According to DFT-HSE06, orthorhombic Na$_2$SiP$_2$ (Ibam) has a calculated energy band gap of 1.6 eV.
At the DFT-r2SCAN level, orthorhombic HfIr (Cmcm) shows a volumetric mass density of 17.33 g/cm^3, a cohesive energy E$_c$ of 7.74 eV atom⁻¹ and a D(E$_F$) of 0.507 per eV per atom.
According to DFT-PBEsol, orthorhombic WNiIr$_2$ (Cmcm) has a heat of formation of -0.2 eV atom⁻¹.
According to r2SCAN+rVV10, tetragonal NaTlF$_4$ (P4/mmm) has a heat of formation of -2.4 eV atom⁻¹.
According to DFT-r2SCAN, Na3NbO4 (C2/m) (remark: without LO-TO splitting) has a top zone-centre optical mode of 702 cm⁻¹.
According to r2SCAN, of the electrons alone, at long wavelengths, trigonal ScGa$_2$AsO$_6$ (P$\bar{3}$) has a linear birefringence of 0.133 and a n of 1.977.
According to r2SCAN+rVV10, rhombohedral InGeTe$_3$ (R$\bar{3}$) has a hole effective mass in the heaviest direction of 1.01 m₀, a vertical energy spacing from the valence band edge to the next band below of 0.43 eV, a minimum CB to CB+1 separation ΔE$_{min}$ around the CBM of 0.38 eV, a smallest energy separation to the next band among states near the valence band maximum of 0.00 eV and a max(m$_e$*, m$_h$*) over all directions of 1.01 m₀.
At the r2SCAN+rVV10 level, enargite-type copper selenophosphate shows a net magnetic moment μ of 0.0 μB per atom.